DFT results

Q: What does r²SCAN give for neutral Li in an interstitial position in FrKCl2 in R-3m, rhombohedral (28-atom cell)?
A: The largest displacement of a host atom is 0.680 Å.

Q: What does HSE give for the neutral B self-interstitial in Al2B4N5As in R3, rhombohedral (48-atom cell)?
A: The largest displacement of a host atom is 0.472 Å.

Q: What does r²SCAN give for the neutral F self-interstitial in Rb2OsF6 in P-3m1, trigonal (27-atom cell)?
A: The largest displacement of a host atom is 1.498 Å.

Q: What does r²SCAN give for a neutral O interstitial in RbCrO3Cl in P21/c (24-atom cell)?
A: The largest displacement of a host atom is 0.964 Å.

Task: estimate the r²SCAN result for the neutral C self-interstitial in MgZr3C2 in P6_3/mmc, hexagonal (36-atom cell).
Answer: largest displacement of a host atom 0.146 Å

Task: estimate the r²SCAN result for a neutral Tc vacancy in LiTcF6 in Fm-3m (32-atom cell).
Answer: largest displacement of a host atom 0.196 Å

Task: estimate the r²SCAN result for the neutral In self-interstitial in Ca2Au3InAl4 in P-4m2, tetragonal (30-atom cell).
Answer: largest displacement of a host atom 2.408 Å

Task: estimate the r²SCAN result for a neutral K interstitial in KInO2 in R-3m (28-atom cell).
Answer: largest displacement of a host atom 0.613 Å

Q: What does r²SCAN give for neutral H in an interstitial position in TiGa in P-1, triclinic (32-atom cell)?
A: The largest displacement of a host atom is 0.105 Å.

Task: estimate the r²SCAN result for neutral B in an interstitial position in V15Al in Pm-3m, cubic (32-atom cell).
Answer: largest displacement of a host atom 0.510 Å

Q: What does r²SCAN give for a neutral vanadium-site vacancy (14-fold site) in V6Ga2C in I4/mmm, tetragonal (36-atom cell)?
A: The largest displacement of a host atom is 0.168 Å.

Task: estimate the r²SCAN result for neutral Ti on the W site (next to 12 Ti and 2 W) in TiW in Pmmn, orthorhombic (32-atom cell).
Answer: largest displacement of a host atom 0.065 Å

Q: What does r²SCAN give for neutral H in an interstitial position in YPt9Ga2 in P4/mmm, tetragonal (24-atom cell)?
A: The largest displacement of a host atom is 0.207 Å.

Task: estimate the r²SCAN result for the neutral Au self-interstitial in Pd6AuSn12 in R-3, rhombohedral (38-atom cell).
Answer: largest displacement of a host atom 2.624 Å

Task: estimate the r²SCAN result for neutral C in an interstitial position in La3N2S in P-3m1, trigonal (24-atom cell).
Answer: largest displacement of a host atom 0.690 Å

Task: estimate the r²SCAN result for the neutral La self-interstitial in LaNi4Cu in P-6m2, hexagonal (36-atom cell).
Answer: largest displacement of a host atom 0.640 Å

Q: What does r²SCAN give for neutral N in an interstitial position in Ag6Cu in R-3, rhombohedral (28-atom cell)?
A: The largest displacement of a host atom is 0.236 Å.

Q: What does r²SCAN give for neutral H in an interstitial position in Ca3Ag2Zn in Cmmm, orthorhombic (24-atom cell)?
A: The largest displacement of a host atom is 0.140 Å.

Task: estimate the r²SCAN result for the neutral Y self-interstitial in YPdGa2Al4 in P4/mmm, tetragonal (32-atom cell).
Answer: largest displacement of a host atom 0.238 Å

Q: What does r²SCAN+D3(BJ) give for the neutral Se self-interstitial in CaCu2Sb2O4Se2 in I4/mmm, tetragonal (44-atom cell)?
A: The largest displacement of a host atom is 1.154 Å.

Q: What does r²SCAN give for a neutral Li interstitial in FrCu3S2 in P-3m1 (36-atom cell)?
A: The largest displacement of a host atom is 0.392 Å.

Task: estimate the r²SCAN result for neutral N in an interstitial position in Ca2Cu3AlGe4 in P-4m2, tetragonal (30-atom cell).
Answer: largest displacement of a host atom 0.386 Å

Task: estimate the r²SCAN+D3(BJ) result for the neutral Te self-interstitial in Mo2S3Te in P2/m, monoclinic (24-atom cell) (remark: doubtful: the cells may differ in a second way, such as a distortion that only some of them made, so their differences needn't come from the stated change).
Answer: largest displacement of a host atom 1.088 Å

Task: estimate the r²SCAN result for a neutral C interstitial in Ba3Rh2BiO9 in P-3m1 (30-atom cell).
Answer: largest displacement of a host atom 1.041 Å

Task: estimate the r²SCAN result for neutral Cu in an interstitial position in BaPbO3 (barium lead oxide) in Imma, orthorhombic (30-atom cell).
Answer: largest displacement of a host atom 0.885 Å

Q: What does r²SCAN give for the neutral O self-interstitial in Ba2FeTaO6 (barium iron tantalate) in P4/mmm, tetragonal (30-atom cell) (remark: not the ground state)?
A: The largest displacement of a host atom is 0.701 Å.

Q: What does r²SCAN give for a neutral H interstitial in SrRuIrO6 in P312 (27-atom cell) (remark: doubtful)?
A: The largest displacement of a host atom is 0.226 Å.

Task: estimate the r²SCAN result for neutral He in an interstitial position in CaBi2O6 in P-31m, trigonal (27-atom cell).
Answer: largest displacement of a host atom 0.053 Å

Task: estimate the GGA-PBEsol result for a neutral He interstitial in Yb3Pd4 in R-3 (28-atom cell).
Answer: largest displacement of a host atom 0.307 Å

Task: estimate the r²SCAN result for a neutral V interstitial in VRuCoSi3 in R3m (24-atom cell).
Answer: largest displacement of a host atom 2.045 Å

Task: estimate the r²SCAN result for the neutral La self-interstitial in La13Zn2 in P-1, triclinic (30-atom cell).
Answer: largest displacement of a host atom 0.559 Å

Task: estimate the r²SCAN result for neutral N in an interstitial position in ScNb2Rh9 in P4/mmm, tetragonal (48-atom cell).
Answer: largest displacement of a host atom 0.090 Å